Calculated properties

r²SCAN, on the structure from r²SCANh gives PbCdP2Se6 in P21, monoclinic an ε_∞ (r2SCAN) of 7.63. r²SCAN, on the structure from HSE06 predicts that BiCdO2I in P21/m, monoclinic has an ε_∞ (r2SCAN) of 4.85. r²SCAN, on the structure from HSE06 gives LuBi2O4Cl in P4/mmm, tetragonal an ε_∞ (r2SCAN) of 5.06. r²SCAN, on the structure from HSE06 gives Li2TiO3 in C2/m, monoclinic an ε_∞ (r2SCAN) of 4.33. r²SCAN, on the structure from r²SCAN gives Bi2(CO3)2(SO4) in P-421m an ε_∞ (r2SCAN) of 3.00. r²SCAN, on the structure from HSE06 gives geikielite (MgTiO3) an ε_∞ (r2SCAN) of 4.36.